Formula  System  Functional  Remark  EB(Zr 3d5/2) (adsorbate-free surface E_vac = 0, calibrated to one experimental line) [eV]
bare m-ZrO2(-111) surface  surface Zr atom (bonded to 6 O, and to O of the adsorbate; 1.3 Å below the adsorbate-free surface's top heavy atom) beside intact adsorbed CO2, surface concentration Γ = 0.75 nm⁻²  HSE06 ΔSCF on r2SCAN+rVV10 geometries  its lab check passed, but had no case like this; its calibration, in a metal, may not carry over; less sure for a transition metal in a compound  186.86